First-principles data

rev-vdW-DF2 run on bare Ru(0001), band of the up-and-down vibration of H bonded to three Ru (the lower in wavenumber of 2 such; one mode per cell) at the reacting site after the step SiH2* → SiH* + H* (earlier: SiH4 dissociates at its bond to H, then the fragment gives H to the face), 1.0 nm² cell (remark: not checked against measurements; one H had left the Si atom beforehand, which the equation doesn't show; the product may have lower forms) finished: IIR per cell (E ⊥ surface) = 0.1 km/mol
r2SCAN meta-GGA run on polar orthorhombic (Pca21) Hf0.5Zr0.5O2 with Eu on 12.5% of the cation sites and compensating vacancies on 3.12% of the O sites, stress-free, one quasi-random Hf14Zr14Eu4O62 cell (remark: not checked against measurements) finished: tr(ε∞)/3 = 4.74
r2SCAN with semicore states run on amorphous In-Ga-Zn oxide (In:Ga:Zn = 2:1:1), O atom (bonded to 3 In at 2.01 to 2.18 Å), defect-free, quenched sample 8 (remark: such values missed their lab check; a learned potential made the glass) finished: ¹⁷O quadrupolar coupling constant C_Q = 4.29 MHz
ωB97M-V//ωB97X-D3(BJ) run on gas-phase dissociation V(NtBu)Cl3⁻ → V(NtBu)Cl2 + Cl⁻ (remark: not checked against measurements; the double hybrid and the other functionals disagree) finished: dissociation energy D_0 = 2.75 eV
r2SCAN+rVV10 run on HCOOH adsorbed on chlorinated m-HfO₂(-111) (2.3 nm⁻² terminal Cl, 6.9 nm⁻² bridging Cl), associative (non-dissociative) adsorption at 0.76 nm⁻² finished: net Bader charge of the adsorbate = 0.01 e, E_vac(after adsorption) − E_vac(before adsorption) = -0.54 eV
ωB97M-V//r2SCAN+rVV10 run on hydroxylated Y₂O₃ (bixbyite) (111), 3.1 bridging OH/nm^2, reaction O-H* + Y(EtCp)3 → O-Y(EtCp)2* + EtCpH (first ligand exchange), 1.94 nm² slab cell (remark: not checked against measurements) finished: ΔE_rxn from the separated reactants to the separated products = -0.36 eV, ΔE_rxn from the separated reactants to the separated products, at the most favourable site found = -0.92 eV, reaction energy to the adsorbed product state, referenced to the separated reactants, before desorption = -1.48 eV, ΔE_des of the gaseous product = 1.12 eV
r2SCAN meta-GGA run on rearranged form of amorphous Al2O3 with OH, recoil ejection of Al(OH) from the surface, kick along the outward normal to the group Al(OH) as a whole, which has 3 Al-O bonds to the surface and whose Al lies 1.63 Å below the highest atom, 1.11 nm² cell at 0 K (remark: a learned potential made the glass) finished: average Al-O bond length to the surface before the kick = 1.76 Å, Al–O distance inside the group before the recoil kick = 1.74 Å, O–H distance inside the group before the recoil kick = 0.97 Å, total QTAIM charge of the group prior to recoil = 1.68 e, net Bader charge of the kicked aluminum atom prior to recoil = 2.47 e, average Bader charge on the bonded O neighbours prior to recoil = -1.62 e
r2SCAN+rVV10 run on clean Mo(110), F atom (bonded to C) of intact adsorbed CF3, surface concentration Γ = 0.89 nm⁻² finished: d(F–C) = 1.33 Å, height z (z = 0 at the top heavy atom of the adsorbate-free surface) = 3.1 Å
LAK ΔSCF on r2SCAN geometries run on amorphous In-Zn oxide (In:Zn = 1:2), O atom (neighbours Zn at 1.95 Å (which has 4 O), Zn at 1.98 Å (4 O), In at 2.09 Å (5 O), In at 2.21 Å (5 O)), defect-free, quenched sample 3 (remark: not checked against measurements; a learned potential made the glass) finished: EB(O 1s) − ⟨EB(O 1s, defect-free film)⟩ = 0.08 eV
HSE06 hybrid DFT run on O vacancy near the interface of monoclinic-phase HfO₂(001) on an amorphous SiO₂ layer, 6.0 Å into the amorphous SiO2 from interface 1, total charge 0, reaction: Si-Si + HCl → Si-Cl + H-Si (remark: one path at one site in one model; the reactants have a lower arrangement; not checked against measurements) finished: initial-state energy, EIS, with the lone neutral site and HCl in the gas phase as the energy zero = 0.49 eV
HSE06 on r2SCAN geometries run on amorphous In-Ga-Zn oxide (In:Ga:Zn = 2:1:2), Ga atom (bonded to 5 O; 2.55 Å from the defect) at interstitial H (charge +1; as a hydroxyl; nearest metals Zn at 2.5 Å, Zn at 2.5 Å, Ga at 2.5 Å, In at 2.7 Å and In at 3.2 Å) (remark: such values missed their lab check; a learned potential made the glass) finished: ⁷¹Ga NMR quadrupolar coupling parameter C_Q = 23.7 MHz
rev-vdW-DF2 run on clean Ir(111), band of the antisymmetric C-H stretch of CH2 bonded to C and Ir (one mode per cell) at the reacting site before the step Et* + H* → C2H6 (earlier: C2H6 dissociates at a bond to H), lateral cell size 1.0 nm² (remark: such values missed their lab check in r2SCAN+rVV10) finished: band position (harmonic approximation) = 2993 1/cm
BEEF-vdW on rev-vdW-DF2 geometries run on bare WC(0001), ending in W, ordered monolayer of the phosphonic acid C4H11O3P (R-PO(OH)2 → RPO3H* + ½ H2, R = butyl), 3.42 molecules/nm², 1 per cell (remark: not checked against measurements) finished: ΔE_rxn per molecule (vs uncoated surface + gas, negative if favourable) = -2.37 eV, work function Φ of the uncoated substrate = 5.09 eV
LAK on r2SCAN geometries run on indium zinc oxide (amorphous, 1 In per 5 Zn), O atom (bonded to 4 Zn; 3.88 Å from the defect) at interstitial H (charge +1; as a hydroxyl; nearest metals Zn at 2.3 Å, Zn at 2.3 Å, Zn at 2.6 Å, Zn at 2.6 Å and Zn at 2.7 Å) (remark: such values missed their lab check; a learned potential made the glass) finished: ¹⁷O quadrupolar coupling constant C_Q = -2.05 MHz
r2SCAN meta-GGA run on zinc-blende GaAs in F-43m, Be on Ga's site next to a vacancy of Ga, net spin 2 μB at charge -2 and 1 μB at charge -3 (remark: the pair isn't bound at some charges) finished: mass-weighted displacement ΔQ between charge states -2 and -3 = 2.02 amu^½ Å, largest atomic displacement between the -2 and -3 charge states = 0.10 Å
r2SCAN+rVV10 run on SrTiO₃ in the perovskite structure with 1 Nd and 1 Al substituting for Sr and Ti, respectively, per 8 f.u., one SQS realization, zero-stress geometry, s.g. P1 (remark: not checked against measurements) finished: ⟨Al–X⟩ bond length = 1.927 Å, min. Al bond length = 1.920 Å, Al-site ECoN = 6, maximum aluminum offset with respect to its site in the ideal structure = 0.01 Å, maximum oxygen offset with respect to its site in the ideal structure = 0.37 Å